Calculated properties

[transition-state theory on r2SCAN+rVV10] W(110) (clean surface), bis(cyclopentadienyl)dihydridomolybdenum adsorbed on a full inhibitor layer of (dimethylamino)trimethylsilane (bound by SiMe3(NMe2) → SiC5H14N* + ½ H2; 2.0 per nm²), less one molecule per cell,, 1.48 nm² cell, gas at 10 Pa (remark: not checked against measurements; with estimated vibrations): log10 of the equilibrium fractional coverage by the intact molecule, ignoring reactions (250 °C) = 0.0